First-principles data

DFT-r2SCAN run on Si (Fd-3m), interstitial Mg at the Lomer edge dislocation, Burgers vector 1/2⟨110⟩, line along ⟨110⟩, glide plane (001), core structure: 5/7 ring, one defect per 15.4 Å of line (remark: this method missed its lab check; the crystal between the cell's cores is strongly sheared) finished: E_b to the dislocation (E_b > 0 attractive), E_F − E_VBM = 0.21 eV = 0.89 eV, E_b to the dislocation (E_b > 0 attractive), E_F − E_VBM = 0.54 eV = 1.37 eV
DFT-r2SCAN run on SiC (P63mc), Ga on Si's site at the C core of the basal 30° Shockley partial, 4H polytype, Burgers vector 1/3⟨1-100⟩, line along ⟨11-20⟩, glide plane (0001), core structure: glide set, with its core atoms paired along the line, one defect per 12.3 Å of line (remark: this method missed its lab check in Si) finished: E_b to the dislocation (E_b > 0 attractive), E_F − E_VBM = 0.44 eV = 0.53 eV, E_b to the dislocation (E_b > 0 attractive), E_F − E_VBM = 1.85 eV = 0.41 eV
DFT-r2SCAN run on GaAs (F-43m), C on Ga's site at the As core of the 90° Shockley partial, Burgers vector 1/6⟨112⟩, line along ⟨110⟩, glide plane (111), core structure: glide set, with the double-period reconstruction, one defect per 16.0 Å of line (remark: this method missed its lab check in Si; the core shifts or is rebuilt, so it depends on the defects' spacing) finished: defect–dislocation interaction energy at defect charge q = 0, with attraction counted as positive = 0.87 eV
DFT-r2SCAN run on GaN (P63mc), Si on Ga's site at the threading screw (c-type) dislocation, b = [0001], u = [0001], lowest-energy core of those found, linear defect density 1/(10.4 Å) (remark: this method missed its lab check in Si) finished: E_b to the dislocation (E_b > 0 attractive), E_F − E_VBM = 1.02 eV = 0.47 eV, E_b to the dislocation (E_b > 0 attractive), E_F − E_VBM = 2.25 eV = 0.76 eV
DFT-PBEsol run on W (Im-3m), interstitial F at the ⟨100⟩ edge dislocation, ⟨100⟩(011) slip system, dislocation line along ⟨011⟩, one defect every 8.9 Å along the dislocation (remark: the same calculation in r2SCAN missed its lab check) finished: segregation energy to the dislocation, sign chosen so that positive means attraction = 4.87 eV
RPBE on PBEsol geometries run on Nb (Im-3m), interstitial F at the 1/2⟨111⟩ screw dislocation, slip vector 1/2⟨111⟩, line sense along ⟨111⟩, one defect per 8.5 Å of dislocation length (remark: the same calculation in r2SCAN missed its lab check in other metals) finished: segregation energy to the dislocation, sign chosen so that positive means attraction = 0.10 eV
RPBE on PBEsol geometries run on Rh (Fm-3m), Ti on Rh's site at the 1/2⟨110⟩ edge dislocation, b = 1/2⟨110⟩, line direction ⟨112⟩, slip plane (111), defect spacing of 9.3 Å along the line (remark: the same calculation in r2SCAN missed its lab check in other metals) finished: segregation energy to the dislocation, sign chosen so that positive means attraction = 0.26 eV
RPBE on PBEsol geometries run on Mo (Im-3m), Ar on Mo's site at the 1/2⟨111⟩ edge dislocation, b = 1/2⟨111⟩, line direction ⟨112⟩, slip plane (110), defect spacing of 7.7 Å along the line (remark: the same calculation in r2SCAN missed its lab check in other metals) finished: segregation energy to the dislocation, sign chosen so that positive means attraction = 2.21 eV